Q: What does r²SCAN+D4 give for monoclinic AgCuIn2S2Te2 [C2, #5]?
A: The formation energy is -0.5 eV/atom.

Q: What does PET-OMAD-S (machine-learned potential) give for tetragonal LuAg2 [I4/mmm, #139]?
A: The formation energy is -0.3 eV/atom.

Q: What does HSE06 give for rhombohedral TiSiCSn [R3m, #160]?
A: The computed band gap is 0.0 eV.

Q: What does r²SCAN give for rhombohedral ordered Cd0.8Mg0.2S0.8Se0.2 [R3m, #160] (+0.8% (11-20) biaxial strain)?
A: The computed band gap is 1.3 eV.

Task: estimate the r²SCAN result for HfRhNiCu [Pmmm].
Answer: formation energy -0.6 eV/atom

Task: estimate the GGA-PBEsol result for Ga3AlN3As [Pm] (+2.4% biaxial strain in the (001) plane, other dimensions held) (remark: without LO-TO splitting).
Answer: highest zone-center phonon frequency 577 cm-1

Task: estimate the r²SCAN+rVV10 result for hexagonal PbSTe [P6_3mc, #186].
Answer: lowest optical phonon at the zone centre (negative if imaginary) -52.05 cm⁻¹

Q: What does r²SCAN give for rhombohedral MgHfN2 [R-3m, #166] (-1.5% strain along the [0001] axis, no transverse cell relaxation)?
A: The energy relative to the unstrained cell is 3.246 meV/atom and the uniaxial stress, positive in tension is -6.017 GPa.

Task: estimate the MACE-MPA-0 (machine-learned potential) result for cubic MgGa3O [Pm-3m, #221] (remark: doubtful: the cell is unstable against strain in DFT).
Answer: shear modulus (Hill average) 12.66 GPa, Young's modulus (Hill average) 35.59 GPa, elastic constant C11 101.2 GPa, elastic constant C12 43.73 GPa, elastic constant C44 6.77 GPa and Poisson's ratio (Hill average) 0.406

Q: What does vdW-DF-cx give for hexagonal Pd2Ge [P-62m]?
A: The formation energy is -0.5 eV/atom.

Task: estimate the GGA-PBEsol result for monoclinic Lu4O4HF3 [Pm, #6].
Answer: formation energy -3.4 eV/atom

Task: estimate the rev-vdW-DF2 result for Sb2Se2Te [R-3m] (-3% uniaxial strain along [0001]).
Answer: lattice constant a 4.191 Å, lattice constant c 28.12 Å, density 6.164 g/cm³, mean distance to the nearest neighbour 2.906 Å, shortest distance from Sb to its first shell of neighbours 2.842 Å and longest distance from Sb to its first shell of neighbours 3.162 Å
Experiment gives unstrained Sb2Se2Te (tetradymite type, R-3m) a = 4.115 Å.